[vdW-DF2] Au2BaSn2Sr in Imm2, no. 44: density of states N(E) averaged over approximately EF ± 0.4 eV = 0.772 states/eV per atom
[PBEsol] ordered InAs0.25Sb0.75 in C2/m, no. 12, (010) surface plane, t_film = 8.3 Å: electron work function = 4.63 eV
[r2SCAN+rVV10] FeIr2Rh in I4/mmm, (100) surface, 3.8 Å film: calculated bandgap = 0.00 eV
[MGGAC] BaCr2O8Tl2 in R-3m, no. 166, neutral oxygen vacancy (2-fold site), supercell of 26 atoms (remark: doubtful): calculated largest spacing between adjacent energy levels near the Fermi level = 0.917 eV
[HSE06] AlPdZr2, slab cut parallel to the (110) plane, roughly 11 Å in thickness, outermost Al sites occupied by Ga: electron work function = 3.84 eV
[r²SCAN] AgAlY in P31m, no. 157, neutral aluminum self-interstitial, 54-atom cell, μi = μi(pure element): defect formation energy = 1.74 eV
[LDA] Hf2TiSiGe in Pmc21: density of states N(E) averaged over approximately EF ± 0.4 eV = 0.797 states/eV per atom
[PBEsol] Cl6Fr2Ni in Fm-3m, no. 225, (110) surface plane, t_film = 10.9 Å: surface formation energy = 0.11 J m-2
[HISS] Sn3ZnO4 in Amm2: calculated smallest valence-to-conduction band gap at the same k-point = 2.322 eV, mh* (harmonic average over directions) = 0.751 m_0
[GAM] Co7Rh3 in Amm2, no. 38 (remark: doubtful: it includes the strain energy of another functional's geometry): E_form = 0.00 eV per atom
[PBEsol] CeSe3Yb in Cmcm, no. 63, (100) surface plane, t_film = 8.0 Å: surface formation energy = 0.81 J m-2
[r2SCAN+SOC] Cu3Sn in P63/mmc, Mg substituting for Sn, 1 in 6: density of states N(E) averaged over approximately EF ± 0.4 eV = 0.280 states/eV per atom
[HISS] Ca5CoO6 in C2/m: calculated largest spacing between adjacent energy levels near the Fermi level = 5.539 eV, calculated E_LUMO − E_HOMO = 5.539 eV, maximum local spin moment = 2.765 μ_B
[r2SCAN+rVV10] Co2Sb3 in R-3c, (10-11) surface, 7.9 Å film: electron work function = 4.73 eV
[HSE06] AlN6Sc5 in Pmmm, no. 47, neutral aluminum vacancy, supercell of 48 atoms (remark: doubtful): total magnetization of the cell = 0.000 μ_B, maximum local spin moment = 0.001 μ_B
[LDA] AgMgPdZr in F-43m, no. 216, (110) surface plane, t_film = 18.6 Å: calculated bandgap = 0.00 eV
[HSE06] AgZr5 in P4/mmm, no. 123: calculated bandgap = 0.00 eV
[DD-r2SCANH] zinc(II) oxide (ZnO) in I4cm, no. 108: calculated largest spacing between adjacent energy levels near the Fermi level = 3.650 eV, calculated E_LUMO − E_HOMO = 3.650 eV [observed: ZnO (adamantine, P63mc): band gap = 3.3 eV (300 K)]
[AM05] Mg9SrY2 in R-3m, no. 166, neutral magnesium antisite on the yttrium site, 48-atom cell, μi = μi(pure element) (remark: doubtful: it includes the strain energy of another functional's geometry): defect formation energy = 0.37 eV
[HSE06] AgCdGeLiSe3Te in P1, no. 1: V/N = 27.0 Å^3/atom
[PBEsol] hexagonal zinc telluride in P63mc, no. 186, phosphorus replacing zinc, site fraction 1/18: total magnetization of the cell = 1 μ_B, maximum local spin moment = 0.414 μ_B
[LAK] shandite-type Pd3S2Tl2, neutral nitrogen interstitial defect, 28-atom cell, μi = μi(pure element) (remark: doubtful: it includes the strain energy of another functional's geometry): defect formation energy = 2.61 eV
[HSE06] Pd9TaY2 in P4/mmm, no. 123, neutral yttrium antisite on the palladium site (site 4 of 4), supercell of 24 atoms: density of states N(E) averaged over approximately EF ± 0.4 eV = 0.320 states/eV per atom
[HSE06] germanium diiodide (GeI2) in R-3m, no. 166, atomically thin sheet, 1 layer thick: electron affinity = 3.48 eV
[PBEsol] Al5Co2Ir2Ni in P2/m, no. 10, (110) surface plane, t_film = 7.9 Å: surface formation energy = 2.80 J m-2
[PBEsol] Br2HgO2Sr2 in C2/m, no. 12, indium replacing mercury, site fraction 1/4 (remark: doubtful: two programs disagree under PBEsol): substitution energy = 0.27 eV
[PBEsol] Au6InSn3 in Cmc21: calculated bandgap = 0.00 eV
[MS1] O6Ru2Sr in P-31m, no. 162, chlorine replacing oxygen, site fraction 1/18 (remark: doubtful: it includes the strain energy of another functional's geometry): substitution energy = -0.20 eV
[r²SCAN] LaRu2AlO6 in Pmn21, (110) surface, 8.9 Å film: IP = 4.00 eV
[r²SCAN] BaMn3O6 in C2/m, no. 12, nitrogen replacing oxygen (site 6 of 7), site fraction 1/24 (remark: not the ground state): lattice parameter along the a axis = 20.74 angstrom, b lattice parameter = 3.969 angstrom, cell parameter along the c axis = 5.654 angstrom, average nearest-neighbor distance at the 4-coordinate dopant site = 1.959 angstrom, relative change in volume per atom = -0.382 %
[HISS] gahnite (zinc aluminate): calculated largest spacing between adjacent energy levels near the Fermi level = 7.125 eV, calculated E_LUMO − E_HOMO = 7.125 eV
[HSE06] AgCl5FFrSn in P1, no. 1: polycrystalline shear modulus in the Voigt-Reuss-Hill approximation = 3.63 GPa, VRH Young's modulus = 9.65 GPa, formation energy referenced to the P312 phases of FrAgSnF6 and FrAgSnCl6 = -12.65 meV atom⁻¹, Hill-averaged Poisson ratio = 0.327, longitudinal sound speed in the polycrystalline material = 1.981 km/s, polycrystalline shear wave velocity = 1.004 km/s